First-principles data

We ran r2SCAN+rVV10 on one Zr atom on free-standing monolayer h-BN with a single B vacancy whose 3 rim atoms are replaced by O (remark: not checked against measurements; a trap on the path costs more to leave; the highest hop lies on one face, not in the crossing; assumes that the spin changes freely) and found that its cross-layer diffusion barrier starting at the landing site is 1.24 eV.

When one Mg atom on free-standing monolayer 1H-WSe2 with two Se vacancies, one in each face and as close as they can be is calculated with RPBE on r2SCAN+rVV10 geometries (remark: not checked against measurements), the cross-layer diffusion barrier starting at the landing site is 2.83 eV.

When Ir single atom on free-standing 1L 1H-MoS2 with an opposite-face S divacancy at minimum separation, at 6% biaxial tensile strain is calculated with HSE06+rVV10 on r2SCAN+rVV10 geometries (remark: not checked against measurements; assumes that the spin changes freely), the cross-layer diffusion barrier starting at the landing site is 0.31 eV.

We ran r2SCAN+rVV10 on rev-vdW-DF2 geometries on single Cs atom on freestanding 1H-NbS2 monolayer with one S vacancy in the top S layer (remark: not checked against measurements; noisy, as this method makes the sheet falsely magnetic) and found that its top-to-bottom penetration barrier (E_b) from the as-landed adsorbed state is 8.23 eV and its penetration barrier from below, relative to the landing site is 8.21 eV.

When one antimony atom on an unsupported 1H-WS2 monolayer with two neighbouring sulfur vacancies on the upper side is calculated with HSE06+rVV10 on r2SCAN+rVV10 geometries (remark: not checked against measurements), the top-to-bottom penetration barrier (E_b) from the as-landed adsorbed state is 7.20 eV and the penetration barrier from below, relative to the landing site is 4.00 eV.

When Pd single atom on free-standing 1L 1H-MoS2 with three S column vacancies about one ring is calculated with r2SCAN+rVV10 (remark: not checked against measurements; assumes that the spin changes freely; leaving the opening costs more), the cross-layer diffusion barrier starting at the landing site is 1.47 eV.

When one Na atom on free-standing pristine monolayer h-BN, at 4% biaxial tension is calculated with RPBE on r2SCAN+rVV10 geometries (remark: not checked against measurements), the cross-layer diffusion barrier starting at the landing site is 8.41 eV.

When one Sr atom on free-standing monolayer h-BN with a single B vacancy whose 3 rim atoms are replaced by O is calculated with HSE06+rVV10 on r2SCAN+rVV10 geometries (remark: not checked against measurements), the cross-layer diffusion barrier starting at the landing site is 4.15 eV.

We ran r2SCAN+rVV10 on isolated Mo atom on substrate-free 1T-TiS2 single layer with a cross-layer S vacancy pair on nearest-neighbour top and bottom sites (remark: not checked against measurements; the empty opening is metastable; a trap on the path costs more to leave; assumes that the spin changes freely) and found that its cross-layer diffusion barrier starting at the landing site is 1.13 eV.

When one Ga atom on a perfect, vacancy-free 1T-HfS2 ML sheet (freestanding) is calculated with HSE06+rVV10 on r2SCAN+rVV10 geometries (remark: not checked against measurements; may not be converged), the cross-layer diffusion barrier starting at the landing site is 4.31 eV.

We ran r2SCAN+rVV10 on Cu on free-standing 1L h-BN with an H-passivated single-ring hexavacancy, one H on each of its 6 edge atoms (remark: not checked against measurements) and found that its cross-layer diffusion barrier starting at the landing site is 0.61 eV.

We ran r2SCAN+rVV10 on one Al atom on free-standing monolayer h-BN with a single B vacancy (remark: not checked against measurements; leaving the opening costs more) and found that its cross-layer diffusion barrier starting at the landing site is 0.33 eV.

When one Bi atom on free-standing graphene with a Stone-Wales defect is calculated with HSE06+rVV10 on r2SCAN+rVV10 geometries (remark: not checked against measurements), the cross-layer diffusion barrier starting at the landing site is 8.83 eV.

We ran HSE06+rVV10 on r2SCAN+rVV10 geometries on single Mg atom on freestanding 1T-HfS2 monolayer with one S vacancy in the top S layer (remark: not checked against measurements; may not be converged; assumes that the spin changes freely) and found that its top-to-bottom penetration barrier (E_b) from the as-landed adsorbed state is 3.26 eV and its penetration barrier from below, relative to the landing site is 2.16 eV.

When a single Ni atom on free-standing graphene with a V_C monovacancy, 6% biaxial tensile strain is calculated with RPBE on r2SCAN+rVV10 geometries (remark: not checked against measurements; the saddle is unconfirmed; assumes that the spin changes freely; leaving the opening costs more), the cross-layer diffusion barrier starting at the landing site is 0.76 eV.

When one Mg atom on a perfect, vacancy-free 1T-HfSe2 ML sheet (freestanding) is calculated with HSE06+rVV10 on r2SCAN+rVV10 geometries (remark: not checked against measurements; may not be converged), the cross-layer diffusion barrier starting at the landing site is 3.14 eV.